Computed values

Q: What does r2SCAN+rVV10 give for Cu2ScSb2O4Se2 (I4/mmm)?
A: The bulk modulus K is 82 GPa.

Task: estimate the r²SCAN result for Ca5InGa2 (I4/mcm).
Answer: bulk modulus K 32 GPa

Task: estimate the r2SCAN+rVV10 result for P2Te (C2/m, no. 12).
Answer: bulk modulus K 31 GPa

Task: estimate the r2SCAN+rVV10 result for PtSnTe4 (P2/m).
Answer: bulk modulus K 39 GPa

Q: What does r²SCAN give for Zr3P (P42/n, no. 86)?
A: The bulk modulus K is 129 GPa.

Q: What does r²SCAN give for Sc8C3O3N (R-3m, no. 166)?
A: The bulk modulus K is 161 GPa.

Q: What does r2SCAN+U give for Ce2Br5 (P21/m)?
A: The bulk modulus K is 21 GPa.

Task: estimate the r²SCAN result for La3RhPd2InSn2 (Amm2, no. 38).
Answer: bulk modulus K 88 GPa

Q: What does r²SCAN give for ScCo6Si6 (P6/mmm, no. 191)?
A: The bulk modulus K is 212 GPa.

Task: estimate the r²SCAN result for Y4Pt3Cu (Pm, no. 6).
Answer: bulk modulus K 99 GPa

Task: estimate the r²SCAN result for Ca6RuGa2 (P-62m, no. 189).
Answer: bulk modulus K 36 GPa

Q: What does r²SCAN give for Ba2Mg5Zn4 (C2/m, no. 12)?
A: The bulk modulus K is 31 GPa.